Compound; Symmetry; Theory; Result
Tl2CuBr4; P4/mmm, No. 123; DFT-r2SCAN; atomic volume 34.8 Å³/atom
Hg3AsF6; P-31m; r²SCAN+rVV10; magnetic moment 0.00 μB per atom
Cu2Mg3(AsO4)4; P1, No. 1; AMSET without the carriers' screening of phonons (r²SCAN's bands fitted to HSE06's, with spin-orbit coupling); "fraction of electron scattering due to polar phonons in the pure crystal at 900 K 80 %; best-to-worst-axis S²σ ratio at 900 K from AMSET, at the electron concentration that maximizes the best-axis S²σ 29.4; AMSET-calculated best-axis power factor (PF) at 900 K, maximized over electron concentration 1.1 μW/(cm K²); electrical conductivity σ calculated with AMSET for 10¹⁹ cm⁻³ electron doping at 900 K 0.00 S/cm; electron mobility at n = 10¹⁹ cm⁻³ and 900 K (AMSET) 0.0 cm2/V·s"
Ba2RhAg; P63/mmc, No. 194; DFT-r2SCAN; minimum over directions of the phonon-limited resistivity ρ at 300 K (r2SCAN, with SOC correction if any) 22.31 μΩ cm